Compound, Case, Functional, Remark, Result
an antiparallel bilayer of H-WTe2 on ZrS2 sliding from AbC AcA to AbC BaB stacking, "sites lettered from the bottom, anions in capitals, strained to a common lattice", r²SCAN+rVV10, not checked against measurements, lattice constant 3.604 Å; biaxial strain of the ZrS2 layer -1.99 %; biaxial strain of the H-WTe2 layer 1.78 %
bilayer of PtSSe (Se-Pt-S from the bottom) on H-MoTe2 sliding from AbA BaC to AbA CbA stacking, "stacking listed bottom to top, anions in uppercase, layers strained to a common in-plane lattice constant", optB86b-vdW, not checked against measurements, lattice constant 3.569 Å; change in the electrostatic potential step (vacuum above minus below) -30.5 mV; switchable 2D polarization (half the magnitude of the change in the vertical dipole per area) 0.135 pC/m
antiparallel MgBr2-on-ZrSe2 bilayer along the AbC AcB → AbC BaC sliding path, "stacking listed bottom to top, anions in uppercase, layers strained to a common in-plane lattice constant", rev-vdW-DF2, not checked against measurements, lattice constant 3.792 Å; change in the electrostatic potential step (vacuum above minus below) -57.7 mV; switchable 2D polarization (half the magnitude of the change in the vertical dipole per area) 0.256 pC/m
bilayer of GaSe-type GaInS2 (S-Ga-In-S from the bottom) on SnSe2 sliding from AbC AbbA to AbC BccB stacking, "stacking listed bottom to top, anions in uppercase, layers strained to a common in-plane lattice constant", rev-vdW-DF2, not checked against measurements, lattice constant 3.783 Å; change in the electrostatic potential step (vacuum above minus below) 10.6 mV; switchable 2D polarization (half the magnitude of the change in the vertical dipole per area) 0.047 pC/m
5-layer stack of H-MoTe2 in AbA BcB CaC AbA CaC stacking, "site letters run upward through the stack, cations lowercase and anions uppercase", optB86b-vdW, not checked against measurements, lattice constant (fixed at the lone layer's) 3.518 Å; electrostatic potential step (vacuum above minus below) -115.1 mV; out-of-plane 2D polarization (positive upward) -1.019 pC/m
"ZrSSe-on-SnS2 bilayer, with the ZrSSe layer ordered S-Zr-Se upward, going from AbC AcB to AbC BaC stacking by sliding", "stacking listed bottom to top, anions in uppercase, layers strained to a common in-plane lattice constant", r²SCAN+rVV10, not checked against measurements, lattice constant 3.692 Å; biaxial strain of the SnS2 layer 1.02 %; biaxial strain of the ZrSSe (S-Zr-Se from the bottom) layer -1.09 %; magnitude of the electrostatic potential step across a lone ZrSSe layer on this lattice 0.051 V; change in the electrostatic potential step (vacuum above minus below) -37.4 mV; switchable 2D polarization (half the magnitude of the change in the vertical dipole per area) 0.166 pC/m
a 6-layer stack of MoS2 in AbA BcB CaC BcB CaC BcB stacking, "sites lettered from the bottom, anions in capitals", optB86b-vdW, not checked against measurements, lattice constant (fixed at the lone layer's) 3.161 Å; electrostatic potential step (vacuum above minus below) -59.5 mV; out-of-plane 2D polarization (positive upward) -0.527 pC/m
"1L Al2Se2Te (α-In2Se3 prototype, bottom→top Se-Al-Te-Al-Se)", relaxation started from the polar configuration with the tetrahedral metal site below the octahedral one, GGA-PBEsol, not checked against measurements; another form is lower than the polar one, lattice constant 3.826 Å; thickness between its outer atomic planes 6.58 Å; height of the middle anion above the metals' mean 0.392 Å; out-of-plane 2D polarization (positive upward) -13.61 pC/m; electrostatic potential step (vacuum above minus below) -1.538 V